Calculated properties

At the rev-vdW-DF2 level, the reaction AlH(CH3)2* → AlH(CH3)* + CH3* on Al/Ir-terminated IrAl(110) precovered with 2.9 PF3 per nm² (1.02 nm² cell) (remark: the layer rearranges into a higher form than its reference, and a lower one may exist) shows a transition-state Al–C bond length for the bond being broken of 2.88 Å, a magnitude of the TS imaginary frequency with the slab atoms held fixed of 37 cm^-1, a net Bader charge of the adsorbate at the transition state of 0.54 e and a ΔZPE‡ (forward) of -0.03 eV.

At the r2SCAN molecular dynamics level, one impact of a neutral 35 eV Ar atom on structurally rearranged amorphous Si3N4 surface bearing NH2 and NH groups (incident along the normal, aimed at a point 0.1 Å from the highest Si atom, on a line that passes 0.60 Å from H 0.7 Å above the top and 0.66 Å from N at the top, slab at 0 K) (remark: the total energy wasn't well conserved; one trajectory, not a mean; a learned potential made the glass) shows a highest recoil energy among the slab's silicon atoms of 1.43 eV, a highest recoil energy among the slab's nitrogen atoms of 14.39 eV and a highest recoil energy among the slab's hydrogen atoms of 2.79 eV.

At the rev-vdW-DF2 level, SiH4 adsorbed on the Si-terminated Mo3Si(110) surface pre-covered by 7.4 Br nm⁻² (slab area 1.35 × 10⁻¹⁴ cm² per cell) (remark: a rough estimate, and no saddle) shows an E_barrier for adlayer penetration, from the gas phase of 0.64 eV.

At the HSE level, interstitial He in wurtzite BeO [P63mc] (in the lowest form on its migration path) (remark: not checked against measurements) shows a P_min (q = 0), lowest principal value of the elastic dipole tensor Pij (P > 0 for expansion) of 5.7 eV, an intermediate eigenvalue of the elastic dipole tensor in charge state 0 (positive for lattice expansion) of 6.3 eV and a largest principal value of the elastic dipole tensor in charge state 0 (positive for lattice expansion) of 6.3 eV.

At the ωB97M-V//ωB97X-D3(BJ) level, the encounter complex of Rh(CH2CHCH2)(CO) and N2H4 en route to the oxidative-addition product Rh(CH2CHCH2)(NH2)2(CO) in the gas phase (singlet state) (remark: not checked against measurements) shows an enthalpy at 298 K with respect to the infinitely separated reactants of -119.1 kJ mol⁻¹.

At the GGA-PBEsol level, adsorbed C* on the (100) facet of cubic TiN [#225] (unreconstructed vicinal (501) surface, steps along [010], terrace width 10.5 Å, one C per 8.4 Å of step length, C at a mid-terrace site coordinated to 1 terrace N) shows a height above the unrelaxed terrace, the lower of its 2 distinct values of 1.12 Å, a vertical distance above the unrelaxed terrace plane, larger of 2 distinct values of 1.15 Å and a nearest C–N separation of 1.32 Å.

At the LAK with a full core hole on r2SCAN geometries level, an O atom (neighbours Ga at 1.88 Å (which has 5 O), Zn at 1.95 Å (4 O), Zn at 2.00 Å (4 O), In at 2.42 Å (6 O)) in amorphous In-Ga-Zn oxide (In:Ga:Zn = 1:4:1) (defect-free, quenched sample 3, 1 eV broadening, energy scale calibrated to ZnO's measured peak) (remark: such values missed their lab check; a learned potential made the glass) shows an O K-edge onset energy (σ = 0.25 Mb) of 531.94 eV, an O K-edge XAS centroid (528–548 eV) of 538.81 eV, an O K-edge XANES peak energy (peak 1 of 4) of 534.8 eV, an energy position of oxygen K-edge XANES peak 2 of 4 of 538.4 eV, an O K-edge XANES peak position (peak 3 of 4) of 541.7 eV and an O K-edge XANES peak energy (peak 4 of 4) of 543.6 eV.

At the r2SCAN on HSE06 geometries level, an Ag_Mg center in MgO (charge +2, spin 1/2, about D4h symmetry, nucleus: O with 1 Ag at 2.02 Å and 5 Mg at 2.15 to 2.27 Å, 2.02 Å from the atom with the most spin, mean of 4 alike) (remark: in a test radical the isotropic part was over 25% off the all-electron value) shows an a_iso(¹⁷O) of -12.6 MHz and a ¹⁷O dipolar hyperfine coupling T (A∥ = a_iso + 2T) of -6.75 MHz.

At the TASK on r2SCAN+rVV10 geometries level, a shorted capacitor of wurtzite AlN (0001) between Pt(111) electrodes (8 cation planes thick, fcc Pt strained to fit the film, abrupt single-domain model, with 1/3 N added for each outermost cation at its top interface, polarized away from the top interface) (remark: not checked against measurements; an electrode reconstructed; an electrode reconstructed in the reference capacitor) shows a top-contact Schottky barrier for electrons minus that of the stoichiometric contact of -0.98 eV.

At the r²SCAN level, a free-standing 0.65 nm thick (0001) film of Os [P63/mmc] (3 atomic layers, with 7.7 O atoms/nm² adsorbed in an ordered layer on the top face) shows a DOS at EF per conductor atom of 0.753 states/(eV atom).

According to BEEF-vdW on rev-vdW-DF2 geometries, an ordered monolayer of C6H6O (R-OH → RO* + H*, R = phenyl, H* on a surface anion) on bare tetragonal SrTiO3(001), TiO2-ended (surface density 3.3 molecules per nm², 1 in each cell) (remark: not checked against measurements) has a per-molecule reaction energy ΔEr (from the uncoated surface and gaseous reactant, ΔEr < 0 favorable) of -1.33 eV.

At the r2SCAN+rVV10 level, a shorted capacitor of wurtzite Al0.67Sc0.33N (0001) on Pt(111) and under Hf-ended HfN(111) (8 cation planes thick, ordered alloy with zigzag chains of the rarer cation, fcc Pt and rock-salt HfN strained to fit the film, abrupt single-domain model, polarized toward the top interface) (remark: not checked against measurements) shows a mid-film out-of-plane polarization as a fraction of the bulk value of 92 %.

According to rev-vdW-DF2, Ni(cyclo[C(CHCH3)CHCHCHCH])(EtCp) adsorbed on Al-terminated Ni2Al3(10-11) (remark: some starts fell apart, so it may be short-lived) has a net Bader charge of the adsorbate of -3.57 e, a Δφ on adsorption at 1.93 nm² per adsorbate of -0.25 eV and a harmonic ν_max of the adsorbate of 3114 cm^-1.

According to r2SCAN+rVV10, wurtzite-structure GaN containing 25 at.% strontium and 25 at.% hafnium relative to total cations (zero stress, single Ga24Sr12Hf12N48 SQS, homogeneous polarization switching via the nonpolar h-BN-like phase) (remark: not checked against measurements) has a polarisation switching barrier of 193.2 meV per formula unit, an end-point energy difference of the switching path (final minus initial) at fixed dopant arrangement of -5.8 meV per formula unit and a Ps = ΔP/2 along the c axis of 99.7 μC/cm2.

According to r2SCAN+rVV10, t-phase HfO2 (space group P42/nmc) with 12.5 cation% Sc and 6.25 cation% Mo (cell and ions relaxed to zero stress, single Hf26Sc4Mo2O64 SQS cell) (remark: not checked against measurements; the tetragonal cell is distorted, and is tetragonal only on average) has a shortest cell edge in the pseudocubic setting of 5.046 Å, a middle pseudocubic lattice parameter of 5.067 Å and a length of the longest pseudocubic cell edge of 5.160 Å.

According to r2SCAN on HSE06 geometries, Ca on Ga's site next to a vacancy of O in beta-Ga2O3 [C2/m] (charge +3, spin 1, on the Ga site with 4 O at a mean 1.84 Å and the O site with 3 Ga at a mean 1.91 Å, about C1 symmetry, nucleus: O with 3 Ga at 1.85 to 1.98 Å, 2.59 Å from the atom with the most spin) (remark: in a test radical the isotropic part was over 25% off the all-electron value) has an a_iso(¹⁷O) of -15.0 MHz and a ¹⁷O dipolar hyperfine coupling T (A∥ = a_iso + 2T) of -11.8 MHz.

At the ωB97M-V/SMD//B3LYP-D4 with 12 explicit outer waters level, Ru(C6H18N4)(H2O)2³⁺ (aq) (octahedral, doublet, ligand bound by 4 amine N; ligand, in any protonation state: triethylenetetramine) shows a total IAO charge of the explicit outer hydration shell of 0.53 e.

At the detailed balance with unit sticking on rev-vdW-DF2 level, SiH3CH2CHCH2/CoSi2(110) with mixed Co/Si termination (remark: this method missed its lab check on binding energies) shows a log10 of the rate constant for desorption in s⁻¹ at 200 °C of 4.3, a log10 of the rate constant for desorption in s⁻¹ at 300 °C of 6.7 and a log10 of the rate constant for desorption in s⁻¹ at 400 °C of 8.3.

At the r²SCAN level, an O atom (neighbours In at 2.04 Å (which has 4 O), In at 2.10 Å (5 O), In at 2.34 Å (5 O), In at 2.47 Å (6 O); 2.39 Å from the defect) at an O vacancy (charge +2; the missing O was bonded to 3 In and 1 Zn; nearest metals In at 2.3 Å, In at 2.3 Å, In at 2.6 Å, Zn at 2.7 Å and In at 3.3 Å) in amorphous In-Zn oxide (In:Zn = 2:1) (remark: not checked against measurements; a learned potential made the glass; includes a lasting rearrangement of the glass; without the cell's charged background, about 0.2 eV higher per unit of positive charge; with the core hole its sign may differ) shows an O 1s binding energy shift in the initial-state approximation, relative to the O mean in the pristine film of 0.45 eV and a defect-induced initial-state shift in the O 1s binding energy of the same atom of 0.54 eV.

At the rev-vdW-DF2 level, CH3CH(CH3)CH3 adsorbed on Al-terminated NiAl(100) (remark: this method missed its lab check) shows an energy of adsorption (negative = exothermic) of -0.38 eV and a ΔEf [CH4(g)/H2(g) reference] of 1.52 eV.

At the r2SCAN+rVV10 level, the etch reaction SrF2(s) + 2 Hacnac(g) → Sr(acnac)2(g) + 2 HF(g) (acnac = 4-iminopent-2-en-2-olate) of bulk SrF2 [Fm-3m] shows a total reaction energy per atom removed of 4.58 eV.

According to harmonic transition-state theory on optB88-vdW//rev-vdW-DF2, the reaction HI* → H* + I* on Si-terminated tetragonal MoSi2(112) precovered with 6.5 I per nm² (slab area 1.24 × 10⁻¹⁴ cm² per cell) (remark: the same calculation in rev-vdW-DF2 missed its lab check on clean surfaces' barriers; the surface itself rearranges; the layer rearranges into a lower form than its reference; the layer rearranges into a higher form than its reference, and a lower one may exist; the layer has a lower arrangement that the search missed) has a lg(k_rev/s⁻¹) at 300 °C, site-normalised, unit coverages of 7.2.

At the rev-vdW-DF2//r2SCAN+rVV10 level, the reaction Hf(tfac)* + F* + Htfac(g) → Hf(tfac)2* + HF(g) (tfac = trifluoroacetylacetonate) at a top Hf atom (originally bonded to 6 F) on HfF4(100) (periodic surface cell, 1.52 nm² in area) (remark: not checked against measurements; a state may be metastable) shows a reaction energy of the ligand's uptake of 0.13 eV.

At the r2SCAN+rVV10 + harmonic transition-state theory level, an O dangling bond (backed by one Al and one H) near the interface of amorphous Al2O3 on monolayer WSe2 (0.9 Å into the amorphous Al2O3 from interface 2, total charge 0, reaction: O-H → bare O + H on a nearby anion) (remark: one path at one site in one model; only H's modes are counted; no tunnelling; not checked against measurements) shows a kH/kD for the forward reaction at 125 °C of 3.0 and a kH/kD for the forward reaction at 400 °C of 2.0.

At the HSE level, interstitial O in amorphous In-Ga-Zn oxide (In:Ga:Zn = 1:2:1) (at a site where it rests at charge 0 as a peroxide ion, with O bonded to Ga at 1.87 Å, Zn at 2.22 Å, and O bonded to Zn at 1.96 Å, In at 2.15 Å) (remark: a learned potential made the glass; not checked against measurements, and a related check on crystals missed; the RPA puts such levels lower in energy; one site in one model; includes a lasting rearrangement of the glass) shows an Ec − ε(0/2-) of 1.17 eV.

According to HSE, the Ta_Hf–Y_Hf pair in HfZrO4 [#7] (polar orthorhombic phase, Hf and Zr in alternate (001) planes, charge +1, spin 1/2, about C1 symmetry, nucleus: Y with 7 O at 2.15 to 2.42 Å, part of the defect, 4.64 Å from the atom with the most spin) (remark: a lower, rearranged state exists) has a N↑ − N↓ in the atom's Voronoi cell of 0.004 electrons, a p-orbital spin population in the atom's PAW sphere of 0.006 electrons, a d-projected spin magnetization within the atom's PAW sphere of 0.001 electrons and a f-projected spin magnetization within the atom's PAW sphere of 0.002 electrons.

At the HSE06 (relaxed in HSE06) level, the F dopant at the O site of amorphous Ga-Zn-O with cation ratio Ga:Zn = 2:1 (O site, first coordination shell in the undefected structure: 3 Ga at 1.89, 1.93, 1.96 Å) (remark: a learned potential made the glass; not checked against measurements; one site in one model; one of its charges may have a lower form; includes a lasting rearrangement of the glass) shows an Ec − ε(1+/1-) of -0.01 eV.

At the r²SCAN level, a Zn atom (bonded to 4 O; 2.76 Å from the defect) at an O vacancy holding one H (charge -1; as H on metal; the missing O was bonded to 1 In and 3 Zn; nearest metals Zn at 1.9 Å, Zn at 2.0 Å, Zn at 2.1 Å, In at 2.2 Å and Zn at 3.1 Å) in amorphous In-Zn oxide (In:Zn = 1:3) (remark: such values missed their lab check; a learned potential made the glass; it may ionize in a larger cell; metals trap two of the electrons, and in HSE06 such forms are almost never as stable as charge +1) shows a ⁶⁷Zn C_Q of -23.0 MHz and an asymmetry parameter of the nuclear quadrupole interaction of 0.59.

According to GGA-PBEsol, the band of the antisymmetric Hf-Cl stretch of Cl bonded to Hf (one mode per cell) at the reacting site after the step O-H* + O-HfCl3* → (O)2HfCl2* + HCl (earlier: HfCl4 binds at O-H and loses Cl as HCl) on OH/H-terminated Si(100)-(2×1) (one of each per dimer, all OH on the same side of the dimer row) (computational cell 1.2 nm² in area) (remark: the product may have lower forms) has a harmonic frequency of 385 cm^-1.

According to DD-PBE0 on HSE06 geometries, a Tc_Sn center in cassiterite (SnO2) (charge +1, spin 1, about C2h symmetry, nucleus: Sn with 6 O at 2.06 to 2.10 Å, 3.73 Å from the atom with the most spin, mean of 2 alike) has a N↑ − N↓ in the atom's Voronoi cell of 0.002 electrons.

At the harmonic transition-state theory on r2SCAN+rVV10//rev-vdW-DF2 level, H2O* + O* → 2 OH* on the Hf/N-terminated HfN(100) surface (remark: the same calculation in rev-vdW-DF2 missed its lab check on barriers) shows a log10 of the forward rate constant in site⁻¹ s⁻¹ at 200 °C and unit coverages of 9.5, a log10 of the forward rate constant in site⁻¹ s⁻¹ at 300 °C and unit coverages of 10.0, a log10 of the forward rate constant in site⁻¹ s⁻¹ at 400 °C and unit coverages of 10.3 and a lg(k_rev/s⁻¹) at 300 °C, site-normalised, unit coverages of -5.5.

According to HSE, defect complex of N_O and H near the interface of amorphous Al2O3 on amorphous InGa3Zn2O8 (0.2 Å deep in a-InGa3Zn2O8, measured from interface 1) (remark: one site in one model; the passivant doesn't stay bonded at the defect) has a total spin magnetic moment (q = +5) of 1 μ_B and a Hirshfeld spin moment of the N atom carrying the most spin, charge state +5 of 0.46 μ_B.